First-principles data

| formula | system | method | remark | result |
|---|---|---|---|---|
| layered hexagonal GaN doped with 8.33 cat% La, held flat | clamped to the wurtzite phase's (0001) plane at +3% biaxial strain, one quasi-random Ga44La4N48 cell | HSE06 on r2SCAN+rVV10 geometries | not checked against measurements | E_VBM − E_VBM(wurtzite film), aligned at the anions 0.29 eV; E_CBM − E_CBM(wurtzite film), aligned at the anions 0.21 eV |
| clean tungsten (110) surface | reaction [S]* + MoF6 → F* + [S]MoF5* at a full inhibitor layer of butanethiol (bound by BuSH → C4H9* + S* + ½ H2; 2.7 per nm²), 1.48 nm² cell, gas at 10 Pa | transition-state theory on r2SCAN+rVV10 | not checked against measurements; from a constrained structure, not a true saddle; with estimated vibrations | log10(A / s⁻¹) for the reaction from the adsorbed state at 400 °C 13.2; log10 of the rate constant from the adsorbed state in s⁻¹ at 400 °C 2.9 |